First-principles data

rhombohedral Al2O3 in R3m, -2.4% uniaxial strain along [0001]
functional: PBEsol
calculated electronic band gap: 4.16 eV
lab value: unstrained Al2O3 (α (sapphire), R-3c): band gap 8.8 eV

cubic Ba3SiSe in Pm-3m
functional: mBJ
calculated electronic band gap: 0.00 eV

tetragonal HfGeO4 in P-4m2
functional: GW (G₀W₀@LDA)
calculated electronic band gap: 2.37 eV

orthorhombic YAlSe3 in Imma
functional: PBE
calculated electronic band gap: 0.63 eV